Simulation summary

## HgCl (I4/mmm)
RPBE results
remark: it relaxed far from the starting structure; the highest polar mode's
transverse optical phonon frequency at the Γ point: 268 cm^-1

## NaCl-type RbI
PET-OMat, harmonic, on a structure that the potential relaxed and DFT didn't results
transverse optical phonon frequency at the Γ point: 64.3 cm^-1
experimental value: zone-centre TO phonon 75 cm⁻¹ (infrared reflectivity oscillator fit)

## layered LiCoO2 (R-3m)
DFT-PBEsol results
remark: the highest polar mode's
transverse optical phonon frequency at the Γ point: 539 cm^-1

## α-GaN
revPBE results
remark: the highest polar mode's
transverse optical phonon frequency at the Γ point: 515 cm^-1
experimental value: zone-centre TO phonon 559 cm⁻¹ (wurtzite, E1, unstrained)

## tetragonal BiOBr (P4/nmm)
r²SCAN+rVV10 results
remark: the highest polar mode's
transverse optical phonon frequency at the Γ point: 472 cm^-1

## 3R-InCuO2
HSEsol results
remark: the highest polar mode's
transverse optical phonon frequency at the Γ point: 638 cm^-1

## zincblende BN
LAK results
transverse optical phonon frequency at the Γ point: 1048 cm^-1
experimental value: zone-centre TO phonon 1055 cm⁻¹ (cubic, polycrystal, Raman scattering)

## LiH (Fm-3m)
LAK results
transverse optical phonon frequency at the Γ point: 626 cm^-1
experimental value: zone-centre TO phonon 583.97 cm⁻¹

## α-CsCl (Pm-3m)
rVV10 results
transverse optical phonon frequency at the Γ point: 105 cm^-1
experimental value: zone-centre TO phonon 99.01 cm⁻¹ (CsCl type)

## Co2ZnO4 (Fd-3m)
r²SCAN+D3 results
remark: the highest polar mode's
transverse optical phonon frequency at the Γ point: 672 cm^-1

## Cs2HfF6 (P-3m1)
r²SCAN+rVV10 results
remark: the highest polar mode's
transverse optical phonon frequency at the Γ point: 475 cm^-1

## delta-TiN
optB88-vdW results
transverse optical phonon frequency at the Γ point: 515 cm^-1

## zincblende CdTe
LAK results
transverse optical phonon frequency at the Γ point: 130 cm^-1
experimental value: zone-centre TO phonon 140 cm⁻¹ (single crystal, 293 K, polished on pitch, infrared reflectivity)

## diamond cubic Si (Fd-3m)
revTPSS results
transverse optical phonon frequency at the Γ point: 513 cm^-1
ωLO(Γ): 513 cm^-1
experimental value: zone-centre TO phonon 517 cm⁻¹ (diamond, 300 K, TO and LO degenerate), zone-centre LO phonon 520 cm⁻¹ (single crystal, wafer substrate, Raman)

## γ-CuBr (F-43m)
DFT (LDA) results
transverse optical phonon frequency at the Γ point: 159 cm^-1
experimental value: zone-centre TO phonon 17.4 meV (γ)

## diamond (C)
rVV10 results
transverse optical phonon frequency at the Γ point: 1283 cm^-1
ωLO(Γ): 1283 cm^-1
experimental value: zone-centre TO phonon 1332 cm⁻¹ (diamond, 12C isotope, Raman), zone-centre LO phonon 1331 cm⁻¹ (diamond, Raman)